Computed values

According to DFT (r2SCAN), CuGePSe (space group R3m) has a 3d orbital population per Cu atom (occupied states) of 9.7, an occupied Cu 3d band center relative to the Fermi level of -2.84 eV, a 4s orbital population per Ge atom (occupied states) of 1.4, an occupied Ge 4s band center relative to the Fermi level of -10.30 eV, a 4p orbital population per Ge atom (occupied states) of 2.3 and a 3p orbital population per P atom (occupied states) of 3.6.
According to DFT (r2SCAN), VCr5Ge2 (space group P-4m2) has a 4p orbital population per Ge atom (occupied states) of 3.1 and an occupied Ge 4p band center relative to the Fermi level of -4.44 eV.
At the DFT (r2SCAN) level, Sr2PdPt4Ga3 (space group P-4m2) shows a 4p orbital population per Ga atom (occupied states) of 2.3 and an occupied Ga 4p band center relative to the Fermi level of -3.47 eV.
According to DFT (r2SCAN), MnCoPt3 (space group Cmcm) has a 3d orbital population per Mn atom (occupied states) of 5.5, an occupied Mn 3d band center relative to the Fermi level of -2.83 eV, a 3d orbital population per Co atom (occupied states) of 7.6, an occupied Co 3d band center relative to the Fermi level of -2.57 eV, a 5d orbital population per Pt atom (occupied states) of 9.0 and an occupied Pt 5d band center relative to the Fermi level of -3.48 eV.
At the DFT (r2SCAN) level, YAg2BiS4 (space group P2/m) shows a 4d orbital population per Ag atom (occupied states) of 9.9, a barycentre of the filled part of the Ag 4d band referenced to the valence band edge E_v of -3.36 eV, a 4d orbital population per Y atom (occupied states) of 1.7, a 6s orbital population per Bi atom (occupied states) of 2.0, a barycentre of the filled part of the Bi 6s band referenced to the valence band edge E_v of -10.51 eV and a 6p orbital population per Bi atom (occupied states) of 2.1.
According to DFT (r2SCAN), AgAu6In (space group Amm2) has a 4d orbital population per Ag atom (occupied states) of 9.8, an occupied Ag 4d band center relative to the Fermi level of -4.82 eV, a 5d orbital population per Au atom (occupied states) of 9.7, an occupied Au 5d band center relative to the Fermi level of -4.49 eV, a 5s orbital population per In atom (occupied states) of 1.4 and an occupied In 5s band center relative to the Fermi level of -6.30 eV.
According to DFT (r2SCAN), Ca2CeS4 (space group Pbam) has a 5d orbital population per Ce atom (occupied states) of 2.1, a 4f orbital population per Ce atom (occupied states) of 1.0, a barycentre of the filled part of the Ce 4f band referenced to the valence band edge E_v of -0.63 eV, a 3p orbital population per S atom (occupied states) of 4.9 and a barycentre of the filled part of the S 3p band referenced to the valence band edge E_v of -1.46 eV.
According to DFT (r2SCAN), Sc2Pt4AlSn (space group Amm2) has a 5s orbital population per Sn atom (occupied states) of 1.4, an occupied Sn 5s band center relative to the Fermi level of -8.32 eV, a 5p orbital population per Sn atom (occupied states) of 2.8 and an occupied Sn 5p band center relative to the Fermi level of -4.09 eV.